Compound	Symmetry	Functional	Calculated least direct gap [eV]
MgZn<sub>2</sub>S<sub>3</sub>	Fdd2, no. 43	hybrid DFT (HSE06)	3.76